{"compound": "BaAu₂ZnIn", "space_group": "I-4m2", "method": "vdW-DF3-opt2", "remark": "doubtful: it includes the strain energy of another functional's geometry", "formation energy per atom [eV/atom]": -0.5}
{"compound": "CaPtAl", "space_group": "Pnma", "method": "GGA-PBEsol", "formation energy per atom [eV/atom]": -0.9}
{"compound": "YScTa₂Ir₄P₄", "space_group": "Pm", "method": "PET-OMAD-S (machine-learned potential)", "formation energy per atom [eV/atom]": -0.7}
{"compound": "ordered Hg₀.₆Zn₀.₄S", "space_group": "Cm", "method": "HSE", "formation energy per atom [eV/atom]": -0.5}
{"compound": "CuClI", "space_group": "C2/m", "system": "atomically thin sheet, layer number N = 1", "method": "TM", "remark": "doubtful: it includes the strain energy of another functional's geometry", "formation energy per atom [eV/atom]": -0.4}
{"compound": "CsCaMnCl6", "space_group": "C2", "method": "LDA", "remark": "doubtful: it includes the strain energy of another functional's geometry", "formation energy per atom [eV/atom]": -1.9}
{"compound": "TiIrO₄", "space_group": "I4₁md", "method": "MACE-MPA-0 (machine-learned potential)", "formation energy per atom [eV/atom]": -2.0}
{"compound": "Y₅CuIn₄", "space_group": "P4/mmm", "method": "vdW-DF2", "remark": "doubtful: it includes the strain energy of another functional's geometry", "formation energy per atom [eV/atom]": -0.4}
{"compound": "Ga7FeN", "space_group": "I4mm", "method": "GGA-PBEsol", "formation energy per atom [eV/atom]": 0.2}
{"compound": "SrLa₅Ag₆", "space_group": "Cmmm", "method": "r2SCAN+SOC", "remark": "doubtful: it includes the strain energy of another functional's geometry", "formation energy per atom [eV/atom]": -0.3}
{"compound": "BaMgAuGa₂", "space_group": "Imm2", "method": "PET-MAD-S 1.6 (machine-learned potential)", "formation energy per atom [eV/atom]": -0.6}
{"compound": "Ti5Pt3", "space_group": "Cmmm", "method": "vdW-DF3-opt2", "remark": "doubtful: it includes the strain energy of another functional's geometry", "formation energy per atom [eV/atom]": -0.7}
{"compound": "BeSeO", "space_group": "P213", "method": "HSE", "formation energy per atom [eV/atom]": -0.7}
{"compound": "Mg2Sc3Ni2", "space_group": "Cmmm", "method": "r²SCAN", "formation energy per atom [eV/atom]": -0.3}
{"compound": "W2SeTe3", "space_group": "Pmc21", "method": "HSE", "remark": "doubtful: it includes the strain energy of another functional's geometry", "formation energy per atom [eV/atom]": -0.2}
{"compound": "Ta₂Mo₄C₅", "space_group": "P1", "method": "PET-MAD-S 1.6 (machine-learned potential)", "formation energy per atom [eV/atom]": -0.3}
{"compound": "Ag4ZnCdGe2Se6Te2", "space_group": "Pm", "method": "GGA-PBEsol", "formation energy per atom [eV/atom]": -0.2}
{"compound": "Cs₂Cd₂SnTe₄", "space_group": "C2/m", "method": "r²SCAN", "formation energy per atom [eV/atom]": -0.8}
{"compound": "Ti₂TaSi₅Ge", "space_group": "P1", "method": "HSE", "formation energy per atom [eV/atom]": -0.5}
{"compound": "LaYMg₂Cd₄", "space_group": "P4/mmm", "method": "r²SCAN", "formation energy per atom [eV/atom]": -0.4}
{"compound": "SrMgAl4", "space_group": "P6/mmm", "method": "GGA-PBEsol", "formation energy per atom [eV/atom]": -0.1}
{"compound": "tetragonal Zn₃P₂", "experiment": "formation enthalpy -165.3 kJ/mol (298 K)", "method": "GGA-PBEsol", "formation energy per atom [eV/atom]": -0.2}
{"compound": "LaRhBN", "space_group": "P4/nmm", "method": "r2SCAN+SOC", "remark": "doubtful: it includes the strain energy of another functional's geometry", "formation energy per atom [eV/atom]": -1.3}
{"compound": "CuB₂C₈N₈", "system": "atomically thin sheet", "method": "HSE", "formation energy per atom [eV/atom]": 0.3}
{"compound": "InGa₃Al₈As₁₂", "space_group": "Cm", "method": "r²SCAN", "formation energy per atom [eV/atom]": -0.6}
{"compound": "Hf₄Ir₃RhAs₄", "space_group": "P-43m", "method": "PET-OMat-S+D3(BJ) (machine-learned potential)", "formation energy per atom [eV/atom]": -0.9}
{"compound": "Cs2P3", "space_group": "Fmmm", "method": "PBEsol+D3(BJ)", "formation energy per atom [eV/atom]": -0.6}
{"compound": "ZrPt₂S₂Se₄", "space_group": "Cm", "method": "LDA", "remark": "doubtful: it includes the strain energy of another functional's geometry", "formation energy per atom [eV/atom]": -0.7}
{"compound": "AlIn₂Se₃", "space_group": "P1", "system": "atomically thin sheet, layer number N = 1", "method": "MACE-MPA-0+D3(BJ) (machine-learned potential)", "formation energy per atom [eV/atom]": -0.5}
{"compound": "ordered Nb₃Mo₀.₂₅W₀.₇₅", "space_group": "I4/mmm", "method": "SevenNet-l3i5 (machine-learned potential)", "formation energy per atom [eV/atom]": 0.0}
{"compound": "TiCoNi2Al2", "space_group": "Cmmm", "method": "r²SCAN", "formation energy per atom [eV/atom]": -0.6}
{"compound": "Zr₂Ni₄ZnAl", "space_group": "P-3m1", "method": "r2SCAN-L", "remark": "doubtful: it includes the strain energy of another functional's geometry", "formation energy per atom [eV/atom]": -0.5}